First-principles data

| Formula | Case | Functional | Remark | Result |
|---|---|---|---|---|
| O dangling bond (backed by one Si) near the interface of SiO2 on Si0.75Ge0.25(001) strained to Si | 5.3 Å into the amorphous SiO2 from interface 1, total charge 0, reaction: O-H + H′2 → O-H′ + HH′ | r2SCAN+rVV10 + transition-state theory with a kT/h prefactor | one path at one site in one model; the products have a lower arrangement; the same calculation in HSE06 missed its lab check | base-10 logarithm of the reverse rate constant (s⁻¹) including zero-point energy at 125 °C -22.1; base-10 logarithm of the reverse rate constant (s⁻¹) including zero-point energy at 400 °C -7.6 |
| free-standing Hf$_{0.5}$Zr$_{0.5}$O$_{2}$ slab (parent phase: polar orthorhombic Pca21, orientation: (100), cation layers: 6) | both faces modified, each with 1 × (2 F replacing one O) per 26 Å² cell, Hf and Zr occupying alternate planes, polar along c | r2SCAN+rVV10 | not checked against measurements | average Bader charge per cation in cation layer 1 from the P+ surface 2.68 e; average Bader charge per cation in cation layer 2 from the P+ surface 2.67 e; average Bader charge per cation in cation layer 3 from the P+ surface 2.67 e; average Bader charge per cation in cation layer 4 from the P+ surface 2.67 e; average Bader charge per cation in cation layer 5 from the P+ surface 2.67 e; average Bader charge per cation in cation layer 6 from the P+ surface 2.68 e |
| one Li atom on free-standing pristine monolayer 1T-TiS2 | - | HSE06+rVV10 on r2SCAN+rVV10 geometries | the same calculation in r2SCAN+rVV10 missed its lab check | E$_{bind}$ at the most favourable binding site, free-atom reference, positive when bound 3.28 eV; transition-state energy for penetration relative to the free atom -0.21 eV |
| hydroxylated monoclinic HfO2(-111), with 2.3 terminal OH and 2.3 bridging OH per nm² | reaction O-H* + Hf(NMe2)4 → O-Hf(NMe2)3* + HNMe2 (first ligand exchange), 1.31 nm² cell | HSE06-D3(BJ)//r2SCAN+rVV10 | r2SCAN+rVV10 missed its lab check on barriers; includes a rearrangement after desorption | effective energy barrier including the desorption step (largest climb from any state to any later state) 0.06 eV |
| Al(iPr-amd) adsorbed on Cu(111) | iPr-amd: N,N'-diisopropylacetamidinate | r2SCAN+rVV10//rev-vdW-DF2 | the same calculation in rev-vdW-DF2 missed its lab check | E$_{f}$ (vs. Al(s), CH$_{4}$(g), NH$_{3}$(g), H$_{2}$(g)) 5.09 eV |
| amorphous In-Ga-Zn oxide (In:Ga:Zn = 1:1:4) | Zn atom (bonded to 4 O; to 5 O without the defect; 3.98 Å from the defect) at interstitial H (charge -1; as a hydroxyl; nearest metals In at 2.4 Å, Zn at 2.5 Å, In at 2.6 Å, Zn at 2.6 Å and Ga at 3.5 Å) | r2SCAN | not checked against measurements; a learned potential made the glass; it may ionize in a larger cell; metals trap two of the electrons, and in HSE06 such forms are almost never as stable as charge +1; without the cell's charged background, about 0.2 eV higher per unit of positive charge; with the core hole its sign may differ | Zn 1s binding energy shift in the initial-state approximation, relative to the Zn mean in the pristine film -0.16 eV; initial-state Zn 1s core-level shift (CLS) from the same atom's binding energy in the pristine structure -0.07 eV |
| oxygen interstitial close to the amorphous HfO$_{2}$/amorphous InGaZn$_{4}$O$_{7}$ interface | 4.3 Å from interface 1 in a-HfO$_{2}$, coordinated by 2 Hf and 1 O in the +2 charge state and by 3 Hf in the -2 charge state | HSE06 | one site in one model; this method missed its lab check | isotropic part of the 17O hyperfine tensor at the atom with the largest spin, charge state -1 -54.9 MHz |
| C$_{2}$H$_{2}$(a) → 2 CH(a) over Pt(111) | - | RPBE//rev-vdW-DF2 | not checked against measurements | reaction energy for separately adsorbed reactants and products -0.66 eV |